compound  symmetry  case  method  change of the cell's net moment with one Na atom added [μB]
Fe3AlSi2  #123  interstitial sodium  r²SCAN  8.13